| compound | system | theory | remark | result |
|---|---|---|---|---|
| amorphous Ga-Zn mixed oxide with a molar Ga-to-Zn ratio of 1:1 | Zn atom (neighbours O at 1.83 and 2.01 Å; H at 1.54 Å; nearest metal Ga at 3.03 Å; 1.54 Å from the defect) at an O vacancy holding one H (charge +1; as H on metal; the missing O was bonded to 1 Ga and 3 Zn; nearest metals Zn at 2.0 Å, Zn at 2.0 Å, Ga at 2.1 Å, Zn at 2.1 Å and Ga at 3.2 Å) | HSE06 ΔSCF on r2SCAN geometries | not checked against measurements; a learned potential made the glass; without the cell's charged background, about 0.2 eV higher per unit of positive charge | Zn 2p core-level shift (CLS) from the mean Zn binding energy in the pristine film 0.61 eV |
| amorphous In-Zn oxide (In:Zn = 1:2) | Zn atom (neighbours O at 1.93, 1.94 and 1.95 Å; H at 1.65 Å; nearest metal In at 2.91 Å; 1.65 Å from the defect) at an O vacancy holding two H (charge +2; as one H on metal and a hydroxyl; the missing O was bonded to 2 In and 1 Zn; nearest metals Zn at 1.9 Å, In at 2.0 Å, In at 2.0 Å, In at 3.2 Å and Zn at 3.9 Å) | LAK ΔSCF on r2SCAN geometries | not checked against measurements; a learned potential made the glass; without the cell's charged background, about 0.2 eV higher per unit of positive charge | Zn 2p core-level shift (CLS) from the mean Zn binding energy in the pristine film 0.32 eV |
| a-InGaZnO4 (cooling rate 3 K/ps) | random atom, defect-free | LAK ΔSCF on r2SCAN geometries | not checked against measurements; a learned potential made the glass | Zn 2p core-level binding energy shift relative to the Zn average in the defect-free film (maximum over 16 sites) 0.39 eV; dispersion (1 s.d.) of zinc 2p core-level shifts among 16 sites 0.30 eV; Zn 2p core-level shift (CLS) averaged over the 12 sites with 4 O as bonded neighbours and referenced to the mean Zn binding energy in the defect-free film 0.08 eV |
| amorphous In-Zn oxide (In:Zn = 1:5) | Zn atom (neighbours O at 1.90, 1.92 and 2.12 Å; H at 1.73 Å; nearest metal In at 2.77 Å; 1.73 Å from the defect) at an O vacancy holding one H (charge -1; as H on metal; the missing O was bonded to 1 In and 3 Zn; nearest metals Zn at 1.7 Å, Zn at 1.9 Å, In at 2.1 Å, Zn at 2.6 Å and Zn at 2.9 Å) | r2SCAN ΔSCF | not checked against measurements; a learned potential made the glass; it may ionize in a larger cell; metals trap two of the electrons, and in HSE06 such forms are almost never as stable as charge +1; without the cell's charged background, about 0.2 eV higher per unit of positive charge | Zn 2p core-level shift (CLS) from the mean Zn binding energy in the pristine film 0.06 eV |